La8MnIr24Ga15 (space group Cmm2) was studied in r2SCAN, where its shear modulus equals 90 GPa and its Young's modulus equals 233 GPa.

Zn<sub>2</sub>As<sub>2</sub>O<sub>7</sub> (space group C2/c, No. 15) was studied in r2SCAN, where its shear modulus equals 41 GPa and its Young's modulus equals 106 GPa.